Computed values

r2SCAN predicts that a (10-1)-oriented Fe<sub>2</sub>LaO<sub>12</sub>Sr<sub>3</sub>Ta<sub>2</sub> surface in P1 has a surface energy of 1.16 J/m2.

r2SCAN+rVV10 gives the (103) surface of Cu3InTe4 in P-4m2 a surface energy of 0.47 J/m2.

r2SCAN predicts that a (100)-oriented Sc<sub>2</sub>SnTe<sub>4</sub> surface in C2/m (remark: may be polar) has a surface energy of 0.40 J/m2.

r2SCAN predicts that a (21-30) slab of hexagonal BaNiO3 in P63cm, No. 185 (spin polarization neglected) has a surface energy of 0.87 J/m2.

r2SCAN+rVV10 gives the (10-6) surface of Sb(N3)Cl4 in P21/c (remark: perhaps lowered by a distortion) a surface energy of 0.11 J/m2.

r2SCAN gives the (221) surface of Fe3Ge in Pm-3m a surface energy of 1.97 J/m2.

r2SCAN predicts that a (211)-oriented CoFeZr surface in Imma has a surface energy of 2.26 J/m2.

r2SCAN predicts that the (121) surface of La3YSc4O12 in Pm has a surface energy of 1.30 J/m2.

r2SCAN gives a (210)-oriented CoCu<sub>3</sub>Y<sub>4</sub> surface in Pm a surface energy of 1.19 J/m2.

r2SCAN+rVV10 gives the (310) surface of ZrSiO4 in I41/amd a surface energy of 1.52 J/m2.

r2SCAN predicts that the (10-2) surface of Li2ZnSnS4 in Pc has a surface energy of 0.52 J/m2.

r2SCAN gives the (102) surface of AgZn2InTe4 in I-4 a surface energy of 0.30 J/m2.

r2SCAN gives a (120)-oriented AsGaMg<sub>2</sub>N<sub>4</sub> surface in Pmn2<sub>1</sub> a surface energy of 1.54 J/m2.

r2SCAN+U gives a (001)-oriented C<sub>2</sub>NiO<sub>4</sub> surface in P2<sub>1</sub>/c a surface energy of 0.36 J/m2.

r2SCAN+rVV10 predicts that a (331)-oriented cubic O<sub>2</sub>Zr surface in Fm-3m has a surface energy of 1.48 J/m2. Experiment gives O2Zr (amorphous) a mean surface energy of 0.7 J/m² (surface enthalpy, derived from experimental data).

r2SCAN predicts that the (110) surface of Pr12Ni6Zn in Im-3 (no spin) has a surface energy of 0.92 J/m2.

r2SCAN predicts that a (101)-oriented Al<sub>2</sub>La<sub>3</sub> surface in Imm2 has a surface energy of 0.99 J/m2.

r2SCAN gives a (11-2)-oriented Ag<sub>3</sub>AlSr<sub>2</sub> surface in Cm a surface energy of 0.67 J/m2.

r2SCAN+rVV10 predicts that the (011) surface of CaBiO3 in P21/c has a surface energy of 0.95 J/m2.

r2SCAN predicts that a (10-11)-oriented CaO<sub>6</sub>SnTe surface in P312 (remark: may be polar) has a surface energy of 1.18 J/m2.

r2SCAN gives a (041)-oriented Au<sub>3</sub>Ca<sub>2</sub>Ga<sub>2</sub> surface in Cmcm a surface energy of 0.92 J/m2.

r2SCAN predicts that the (01-12) surface of Ba3SrRe2O9 in P-3m1 has a surface energy of 0.69 J/m2.

r2SCAN gives a (110)-oriented Al<sub>2</sub>GeS surface in I-42d a surface energy of 0.77 J/m2.

r2SCAN gives a (001)-oriented Fe<sub>3</sub>Pd<sub>4</sub> surface in C2/m a surface energy of 1.80 J/m2.